compound, space group, case, functional, remark, result
rhombohedral BaHf4S8, R-3m, -, r²SCAN, -, electronic density of states near the Fermi level (within about 0.4 eV) 0.333 states/eV per atom
triclinic AlBrCl5Ti, P1, -, HSE06, -, net spin moment 0.12 μ_B/atom
Ca3Au4Zn7, P-1, "neutral Au vacancy (5-fold site), 28-atom cell, from the pure elements", HSE06, doubtful: it includes the strain energy of another functional's geometry, E_form 1.77 eV
rhombohedral InRuZr6 (10-10) surface, R-3, thickness t = 11.7 Å, HSE06, -, theoretical band-gap energy 0.00 eV
cubic perovskite BaNbO3, Pm-3m, "Ca(Ba) center, 1 of 8 replaced", r²SCAN, doubtful, electronic density of states near the Fermi level (within about 0.4 eV) 0.288 states/eV per atom
orthorhombic ordered GeSe0.5Te0.5, Pmc2_1, -, HSE06, -, theoretical direct band gap 1.198 eV
ZrAuGa, Pnma, -, N12, -, electronic density of states near the Fermi level (within about 0.4 eV) 0.430 states/eV per atom
orthorhombic CdMgTe3Zn (010) surface, Imm2, thickness t = 8.9 Å, HSE06, -, mean distance to the closest neighbouring atom 2.698 Å; separation of the film's two opposite outermost atomic planes 7.298 Å; minimum nearest-neighbour distance 2.611 Å
trigonal Hf2S4Se2Ta, P-3m1, "Cl(S) center (site 2 of 2), 1 of 16 replaced", LDA, -, electronic density of states near the Fermi level (within about 0.4 eV) 0.326 states/eV per atom
monoclinic AsIn5P3Sb, Cm, "O(i)^{×} center, 30-atom simulation cell, with respect to the elemental phases", HSE06, -, E_form -1.31 eV
tetragonal NiV (100) surface, P4/nmm, thickness t = 8.8 Å, GGA-PBEsol, -, theoretical band-gap energy 0.00 eV
orthorhombic Bi2O2S (001) surface, Pnnm, thickness t = 5.7 Å, GGA-PBEsol, -, surface energy γ 0.88 J/m2
rhombohedral Al2NP (11-20) surface, R3m, thickness t = 5.2 Å, r²SCAN, -, theoretical direct band gap 1.226 eV
tetragonal Ag4AuZn4 (110) surface, I4/mmm, thickness t = 6.2 Å, AM05, doubtful: it includes the strain energy of another functional's geometry, surface energy γ 1.32 J/m2
orthorhombic AlCoLa (100) surface, Pbcm, thickness t = 16.7 Å, r²SCAN, -, mean distance to the closest neighbouring atom 2.569 Å; separation of the film's two opposite outermost atomic planes 15.25 Å; minimum nearest-neighbour distance 2.464 Å
tetragonal LaOPZn (101) surface, P4/nmm, thickness t = 7.3 Å, AM05, doubtful: it includes the strain energy of another functional's geometry, surface energy γ 0.97 J/m2
monoclinic Ga2Ir3La3, P2_1/m, "Ga(Ir)^{×} center (8-fold site), 32-site supercell", r²SCAN, -, electronic density of states near the Fermi level (within about 0.4 eV) 0.620 states/eV per atom
La2Pt3NiIn2, P3m1, -, r²SCAN, -, volume 21.8 Å³/atom
triclinic Cd5HgS4Te2, P1, "v(S)^{×} center (site 4 of 4), 24-site supercell", r2SCAN+SOC, -, theoretical width of the largest electronic gap close to E_F 0.930 eV; theoretical energy gap between occupied and unoccupied states 0.930 eV
tetragonal La4NiPd, P4/mcc, -, GGA-PBEsol, -, electronic density of states near the Fermi level (within about 0.4 eV) 1.167 states/eV per atom
monoclinic In4LiMgSr6, C2/m, -, HSE03, -, volume 34.8 Å³/atom
Co4GaAl3, Pmmm, -, HISS, -, electronic density of states near the Fermi level (within about 0.4 eV) 0.232 states/eV per atom
orthorhombic Ca2PtSr, Pnma, "v(Sr)^{×} center, 32-site supercell", r²SCAN, -, max. displacement of host atoms 0.371 Å
half-Heusler AsIrTi, -, -, GGA-PBEsol, -, longitudinal sound velocity v_l (polycrystalline) 5.164 km/s; aggregate shear-wave velocity V_S 2.538 km/s; elastic Debye temperature θ_D 330.6 K
tetragonal Al3AuNi4, P4/mmm, "v(Ni)^{×} center, 32-atom simulation cell, with respect to the elemental phases", r²SCAN, -, E_form 0.91 eV
GdFeO3-type O3TiY, -, "Sc(Y) center, 1 of 8 replaced", MACE-MPA-0 (machine-learned potential), -, energy of substitution 0.50 eV
tetragonal Co3IrRu3Ta, P-4m2, -, LDA, -, electronic density of states near the Fermi level (within about 0.4 eV) 1.196 states/eV per atom
Ti2AgAl3, R-3m, -, HSE06, -, electronic density of states near the Fermi level (within about 0.4 eV) 0.378 states/eV per atom; spin polarization near the Fermi level -43.17 %
tetragonal CuOSSc (100) surface, P4/nmm, thickness t = 10.8 Å, LDA, "doubtful: the cells may differ in a second way, such as a distortion that only some of them made, so their differences needn't come from the stated change", ionization energy 4.50 eV
FeCoB2, P21/c, -, PET-OMat-S (machine-learned potential), -, volume 7.8 Å³/atom
triclinic Cd6HgS6Te2Zn, P1, -, LC-ωPBE, doubtful: it includes the strain energy of another functional's geometry, mixing energy relative to Cd3ZnS3Te and Cd3HgS3Te in the Cm structure -1.176 meV/atom
ZnAl2O4 spinel, Fd-3m, "Ag substituting for Al, 6.25% Ag", HSE06, -, theoretical width of the largest electronic gap close to E_F 2.684 eV; theoretical energy gap between occupied and unoccupied states 2.365 eV; net spin magnetic moment per cell 2 μB; highest spin magnetic moment among all atomic sites 0.814 μB